DFT results

crystal & space group & system & functional & remark & result \\
\hline
monoclinic ZrO2 & - & Ta_i diffusion, path: the lowest for long-range travel along one line, charge +2 & GGA-PBEsol & not checked against measurements & migration barrier 2.54 eV \\
*AlF2I → *AlF2 + *I on Ni2Al3(10-11) (Al-terminated) & - & - & rev-vdW-DF2 & this method missed its lab check & activation barrier from the adsorbed reactant 0.26 eV; energy of the transition state relative to the gas-phase reactant -2.44 eV \\
amorphous In-Ga-Zn-O (In:Ga:Zn = 1:3:6) & - & O atom (bonded to 2 Ga and 1 Zn; 2.94 Å from the defect) at an O vacancy (charge 0; the missing O was bonded to 2 Ga and 2 Zn; nearest metals Ga at 1.5 Å, Zn at 1.6 Å, Zn at 2.3 Å, Ga at 2.7 Å and Ga at 3.5 Å) & r²SCAN & not checked against measurements; a learned potential made the glass; with the core hole its sign may differ & initial-state O 1s binding-energy shift (relative to its element's mean in the defect-free film) 0.23 eV; initial-state O 1s binding-energy shift (relative to the same atom without the defect) -0.27 eV \\
amorphous Ga-Zn oxide (Ga:Zn = 5:1) & - & O atom (neighbours Ga at 1.94 Å (which has 3 O), Zn at 2.01 Å (4 O), Ga at 2.03 Å (4 O), Ga at 2.05 Å (5 O); 2.3 Å from the defect) at an O vacancy (charge 0; the missing O was bonded to 3 Ga; nearest metals Ga at 1.5 Å, Ga at 1.6 Å, Ga at 2.1 Å, Ga at 3.6 Å and Ga at 3.7 Å) & r2SCAN with half a core hole & such values missed their lab check; a learned potential made the glass & shift of the onset of the O K-edge absorption (relative to the same atom without the defect) -0.54 eV; shift of the centroid of the O K-edge absorption (relative to the same atom without the defect) -0.40 eV \\
ordered Hf0.5Zr0.5O2 & Pc & H–vacancy complex (H_i–Vac_O), O position, neighbour shell 2 Hf + 2 Zr averaging 2.19 Å, spin moment 1 μB at q = 0, 0 μB at q = -1, metastable at q = 0 & r²SCAN & one charge is never the lowest (negative U) & mass-weighted displacement ΔQ between the charge states (0/-1) 2.58 amu^½ Å; largest displacement of an atom between the charge states (0/-1) 0.68 Å \\
AlTi2C & P63/mmc & N_i diffusion, 1 bar N2 atmosphere, fastest transport direction, lying in the (001) plane, ideal dilute solution assumed, compound formation excluded & r2SCAN+rVV10 + harmonic transition-state theory on rescaled r2SCAN geometries and vibrations & not checked against measurements; reaching this path from the most stable site may cost more; beyond the dilute limit, so only a formal value & log10 of the permeability in atoms/(m s) (100 °C) 20.3; log10 of the permeability in atoms/(m s) (400 °C) 19.4; log10 of the permeability in atoms/(m s) (800 °C) 19.0 \\
reaction Rh(acac)(cod)* → Rh(cyclo[CCH2CH2CHCHCH2CH2CH])(acac)* + H* on Rh(211) precovered with 7.3 CO per nm² & - & 1.78 nm² cell, acac: acetylacetonate, cod: 1,5-cyclooctadiene & harmonic transition-state theory on optB88-vdW//rev-vdW-DF2 & the same calculation in rev-vdW-DF2 missed its lab check on clean surfaces' barriers; may be too fast, as any rise to the separated fragments isn't counted & log10 of the forward rate constant in s⁻¹ (200 °C) 4.0; log10 of the forward rate constant in s⁻¹ (300 °C) 5.4; log10 of the forward rate constant in s⁻¹ (400 °C) 6.5; log10 of the reaction probability per collision from the gas (300 °C, if the layer doesn't block it) 0.0 \\
P on Se's site beside P on Se's site in the same plane in free-standing monolayer 2H-WSe2 & - & - & r2SCAN+rVV10 + spin-orbit coupling & a carrier spreads over the cell; such values missed their lab check & transition level above valence band (0/-1) 0.32 eV; transition level below conduction band (0/-1) 1.09 eV; transition level relative to the vacuum level (0/-1) -4.77 eV \\
gaseous Cr(CO)4(NH3)⁻ & - & anion of: amminetetracarbonylchromium & ωB97M-V//ωB97X-D3(BJ) & - & ground-state spin multiplicity 2 \\
W(110), with half a layer of O in threefold hollows (2×1) & - & Cl atom (bonded to 3 W of the surface) of reacted MoO2Cl2 (split into ClMoO2 (on W) and Cl (on W)), coverage 0.88 per nm² & RPBE ΔSCF on r2SCAN+rVV10 geometries & its lab check passed, but had no case like this; other products may be lower & core-level Cl 2p3/2 binding energy (from the Fermi level, calibrated to one measured line) 199.23 eV \\
HfSiO4 & I41/amd & interstitial Ti, in the growth that favours it most, with chemical potentials relative to the elements of -1.25 eV for Ti & r2SCAN with HSE06 band edges & a lower state may be missing; an unsure finite-size correction; not checked against measurements & formation energy with Fermi level at valence band top (charge +4) -9.42 eV; formation energy with Fermi level at valence band top (charge +3) -7.17 eV \\
RhCl(PF3)2 + N2O → RhOCl(PF3)2 + N2 (O transfer, gas phase) & - & - & PBE0-D3(BJ)//ωB97X-D3(BJ) & the same calculation in ωB97M-V missed its lab check on activation energies; spin-contaminated; a lower saddle may exist; a far lower saddle may exist & activation enthalpy at 298 K (from separated reactants, singlet path) 149.5 kJ/mol \\